With r²SCAN+rVV10, we obtain for InSiS$_{3}$ (R$\bar{3}$) a crystal density of 3.65 g/cc, a formation energy with respect to competing phases of -4 meV/atom and a cohesive energy of the solid of 4.08 eV/atom.

With r2SCAN, we obtain for Hf3TiIn2C2 (P3m1) a crystal density of 10.23 g/cc, a formation energy with respect to competing phases of 16 meV/atom, a cohesive energy of the solid of 6.27 eV/atom and a DOS at the Fermi level of 0.25 per eV per atom.

Calculations on LaSc$_{4}$Ag$_{5}$ (P4/mmm) with r2SCAN yield a crystal density of 6.72 g/cc, a formation energy with respect to competing phases of 10 meV/atom, a cohesive energy of the solid of 3.70 eV/atom and a DOS at the Fermi level of 0.71 per eV per atom.

With r2SCAN, we obtain for TaVB$_{3}$ (Cmcm) a crystal density of 9.52 g/cc, a formation energy with respect to competing phases of 59 meV/atom, a cohesive energy of the solid of 7.01 eV/atom and a DOS at the Fermi level of 0.38 per eV per atom.

With r²SCAN+rVV10, we obtain for SrCd$_{2}$Sb$_{2}$ (P$\bar{3}$m1) a crystal density of 6.11 g/cc, a formation energy with respect to competing phases of -60 meV/atom and a cohesive energy of the solid of 2.68 eV/atom.

Calculations on Y8C3OS4 (R-3m) with r2SCAN yield a crystal density of 4.99 g/cc, a formation energy with respect to competing phases of 11 meV/atom, a cohesive energy of the solid of 6.26 eV/atom and a DOS at the Fermi level of 0.21 per eV per atom.

Calculations on ordered Ga$_{0.2}$Al$_{0.8}$Sb (Imm2) with r2SCAN yield a crystal density of 4.45 g/cc, a formation energy with respect to competing phases of 2 meV/atom and a cohesive energy of the solid of 3.25 eV/atom.

Experimentally, ThSiTe (tetragonal) has a density of 8.07 g/cm³ (powder, calculated from X-ray cell). Calculations on ThSiTe (I4/mmm) with r2SCAN yield a crystal density of 7.98 g/cc, a formation energy with respect to competing phases of 32 meV/atom, a cohesive energy of the solid of 5.30 eV/atom and a DOS at the Fermi level of 0.20 per eV per atom.

Calculations on U$_{2}$Fe$_{3}$Si (P6$_{3}$/mmc) with PBEsol yield a crystal density of 13.67 g/cc, a formation energy with respect to competing phases of -35 meV/atom and a DOS at the Fermi level of 0.98 per eV per atom.

With r2SCAN, we obtain for wolframite-type ScTaO$_{4}$ a crystal density of 6.89 g/cc, a formation energy with respect to competing phases of -72 meV/atom and a cohesive energy of the solid of 7.35 eV/atom.

Calculations on DyMn$_{2}$Si$_{2}$ (I4/mmm) with r2SCAN yield a crystal density of 6.94 g/cc, a formation energy with respect to competing phases of -55 meV/atom and a DOS at the Fermi level of 0.38 per eV per atom.

With r2SCAN, we obtain for Ti2ZnO (Cmcm) a crystal density of 5.87 g/cc, a formation energy with respect to competing phases of 96 meV/atom, a cohesive energy of the solid of 4.88 eV/atom and a DOS at the Fermi level of 0.49 per eV per atom.

Calculations on ErO(OH) (P2$_{1}$/m) with r²SCAN+rVV10 yield a crystal density of 7.95 g/cc and a formation energy with respect to competing phases of -29 meV/atom.

As measured, HfS2 (P-3m1) has a density of 6.03 g/cm³. With r2SCAN, we obtain for HfS2 (Pnma) a crystal density of 7.51 g/cc, a formation energy with respect to competing phases of 237 meV/atom and a cohesive energy of the solid of 5.66 eV/atom.

Calculations on Ca$_{2}$Ho$_{3}$Se$_{6}$ (C2/m) with r²SCAN+rVV10 yield a crystal density of 6.07 g/cc, a formation energy with respect to competing phases of 4 meV/atom and a DOS at the Fermi level of 0.23 per eV per atom.

Calculations on Ba$_{2}$LaAg$_{5}$Se$_{6}$ (C2/m) with r2SCAN yield a crystal density of 6.37 g/cc, a formation energy with respect to competing phases of -12 meV/atom and a cohesive energy of the solid of 3.90 eV/atom.

With r²SCAN+rVV10, we obtain for Y$_{5}$CdTe$_{4}$ (I4/m) a crystal density of 6.10 g/cc, a formation energy with respect to competing phases of 13 meV/atom, a cohesive energy of the solid of 4.62 eV/atom and a DOS at the Fermi level of 0.35 per eV per atom.

As measured, Li3AlH6 (R-3) has a density of 1.02 g/cm³. With r2SCAN, we obtain for α-Li$_{3}$AlH$_{6}$ a crystal density of 1.03 g/cc, a formation energy with respect to competing phases of -16 meV/atom and a cohesive energy of the solid of 2.57 eV/atom.

With r2SCAN, we obtain for Nb2Cr2C3 (R-3m) (no spin) a crystal density of 7.17 g/cc, a cohesive energy of the solid of 6.35 eV/atom and a DOS at the Fermi level of 0.491 per eV per atom.

With r2SCAN, we obtain for BaGeTeO6 (P-6c2) a crystal density of 5.46 g/cc, a formation energy with respect to competing phases of -62 meV/atom and a cohesive energy of the solid of 4.76 eV/atom.

Experiment gives C (P63/mmc) a density of 2.22 g/cm³ (graphite, 293 K) and a cohesive energy of 716.67 kJ/mol (graphite, standard enthalpy of atomisation, not 0 K energy). Calculations on hexagonal graphite (C) with r²SCAN+rVV10 yield a crystal density of 2.29 g/cc, a formation energy with respect to competing phases of 0 meV/atom, a cohesive energy of the solid of 7.71 eV/atom and a DOS at the Fermi level of 0.00 per eV per atom.

Calculations on Ag$_{2}$CdSiSe$_{2}$S$_{2}$ (C2) with r2SCAN yield a crystal density of 5.03 g/cc, a formation energy with respect to competing phases of 33 meV/atom and a cohesive energy of the solid of 3.30 eV/atom.

Calculations on NbMoGaC (P6$_{3}$mc) with r2SCAN yield a crystal density of 8.12 g/cc, a formation energy with respect to competing phases of 52 meV/atom, a cohesive energy of the solid of 6.00 eV/atom and a DOS at the Fermi level of 0.53 per eV per atom.

With r2SCAN, we obtain for NaFe$_{4}$As$_{12}$ (Im$\bar{3}$) a crystal density of 6.58 g/cc, a formation energy with respect to competing phases of 14 meV/atom, a cohesive energy of the solid of 3.34 eV/atom and a DOS at the Fermi level of 0.39 per eV per atom.

Calculations on BaMn$_{2}$Fe$_{4}$O$_{11}$ (P6$_{3}$/mmc) with r²SCAN+U yield a crystal density of 5.60 g/cc and a formation energy with respect to competing phases of 51 meV/atom.

Calculations on Y$_{4}$ZnGa$_{3}$ (Imm2) with r2SCAN yield a crystal density of 5.49 g/cc, a formation energy with respect to competing phases of 14 meV/atom, a cohesive energy of the solid of 3.97 eV/atom and a DOS at the Fermi level of 0.58 per eV per atom.

With r2SCAN, we obtain for Ca$_{2}$GaSi$_{3}$ (Imm2) a crystal density of 3.14 g/cc, a formation energy with respect to competing phases of 18 meV/atom, a cohesive energy of the solid of 3.97 eV/atom and a DOS at the Fermi level of 0.30 per eV per atom.

Calculations on ThMg (Pm$\bar{3}$m) with r2SCAN yield a crystal density of 7.46 g/cc, a formation energy with respect to competing phases of 96 meV/atom, a cohesive energy of the solid of 3.73 eV/atom and a DOS at the Fermi level of 0.72 per eV per atom.

Calculations on ordered Sr$_{0.5}$Ca$_{0.5}$O$_{2}$ (C2) with r2SCAN yield a crystal density of 3.83 g/cc, a formation energy with respect to competing phases of 18 meV/atom and a cohesive energy of the solid of 4.64 eV/atom.

Calculations on CaPr$_{2}$ (P6$_{3}$/mmc) with r2SCAN yield a crystal density of 4.57 g/cc, a formation energy with respect to competing phases of 17 meV/atom and a DOS at the Fermi level of 1.01 per eV per atom.

With r2SCAN, we obtain for NdIr$_{2}$B$_{2}$ (Fddd) a crystal density of 12.17 g/cc, a formation energy with respect to competing phases of -61 meV/atom and a DOS at the Fermi level of 0.40 per eV per atom.

With r²SCAN+D4, we obtain for HfGeTe$_{3}$ (Pnma) a crystal density of 6.54 g/cc and a formation energy with respect to competing phases of 32 meV/atom.